Simulation summary

WSi2C3 (#156), P_{C} center (next to 4 Si), 1 in 12 by DFT-HSE06 (remark: doubtful: it includes the strain energy of another functional's geometry) → substitution energy 1.0 eV
intermetallic Ti3Sn (#221), Pb_{Sn} center, 1 in 8 by r2SCAN+SOC → substitution energy 0.8 eV
Ba3Ga2Al3 (P63/mmc), La substituting for Ba (14-fold site), 1 in 12 by DFT-PBEsol → substitution energy -0.5 eV
intermetallic LaPtPdIn (#187), Au_{Pt} center, 1 in 8 by DFT-r2SCAN → substitution energy 0.5 eV
r-TiAl2, Mg_{Al} center (next to 8 Al and 4 Ti), 1 in 16 by PET-OMAD-S (machine-learned potential) → substitution energy 0.9 eV
iron monosilicide (#221), Ga_{Si} center, 1 in 16 by SG4 → substitution energy 0.8 eV
intermetallic CoCuSn4 (#123), Fe_{Cu} center, 1 in 4 by r2SCAN+rVV10 → substitution energy 0.6 eV
intermetallic ZrCu5 (#191), Mo_{Zr} center, 1 in 6 by PET-MAD-S 1.6 (machine-learned potential) → substitution energy 2.7 eV